Simulation summary

We ran DFT-r2SCAN on Au1 Fe2 Pd8(001) surface (C2/m, monoclinic) (11.8 Å film) and found that its electron work function is 4.46 eV.
We ran DFT-r2SCAN on Co4 Hf3 In4 Ni4 Zr1 (P-43m, cubic) and found that its volume per atom is 15.4 Å3/atom.
When neutral S on the Ni site (site 2 of 2) in Ni3 Rb2 S4 (Fmmm, orthorhombic) (36-atom cell) is calculated with DFT-HSE06, the average nearest-neighbor outward relaxation at the defect site is 0.205 Å and the maximum host-atom displacement is 0.237 Å.
We ran DFT (LDA) on neutral Rh on the Ga site in Ga1 Pd1 Rh1 (I4mm, tetragonal) (27-atom cell) and found that its density of electronic states g(E) within roughly 0.4 eV on either side of the Fermi level is 0.841 states/eV per atom.
When Ni9 Y1 Zr2 (R-3m, rhombohedral) is calculated with DFT-PBEsol, the elastic stiffness coefficient c33 is 311.5 GPa, the elastic stiffness coefficient c44 is 68.50 GPa, the Poisson's ratio (Voigt–Reuss–Hill average) is 0.317, the polycrystalline longitudinal sound velocity is 5.806 km/s, the S-wave velocity of the polycrystalline material is 3.003 km/s and the Debye temperature from elastic constants is 423.8 K.
When Co1 Cu3 Ti4 (I4mm, tetragonal) is calculated with r²SCAN+rVV10, the formation energy per atom is -0.10 eV per atom.
We ran DFT-r2SCAN on VPtGa (I4mm) and found that its length of lattice vector a is 2.772 Å and its cell length c is 11.04 Å.
We ran DFT-r2SCAN on beta-zinc pyrovanadate (C2/m, monoclinic) and found that its strong-absorption onset (α = 10 μm⁻¹) is 2.619 eV, its optical constant n at 589 nm is 2.650, its k at 589 nm is 0.000 and its optical constant n at 193 nm is 1.971.
When Bi substituting for Sn (site 4 of 6) in AuCuInSn3 (P3m1) (1 in 18) is calculated with DFT-PBEsol, the density of electronic states g(E) within roughly 0.4 eV on either side of the Fermi level is 0.388 states/eV per atom.
When Au2 Bi2 Ge1(110) surface (P-1, triclinic) (7.7 Å film) is calculated with PBEsol+D3(BJ), the density of electronic states g(E) within roughly 0.2 eV on either side of the Fermi level is 0.400 states/eV per atom.
When vanadium-site Ag (6-fold site) in B2 V3 (P4/mbm, tetragonal) (1 in 18) is calculated with rVV10, the density of electronic states g(E) within roughly 0.4 eV on either side of the Fermi level is 0.462 states/eV per atom.
We ran DFT-PBEsol on CaMgC3 (Pmn21) and found that its formation energy per atom is 0.04 eV per atom.